With HSE06 hybrid DFT, we obtain for V_N near the SiO₂/GaN(11̄00) interface (4.4 Å deep in GaN, measured from interface 1, 4-fold coordinated by Ga) (remark: one site in one model; this method missed its lab check) an A_iso(69Ga) of the atom with the highest spin population, q = +2 of 47.9 MHz.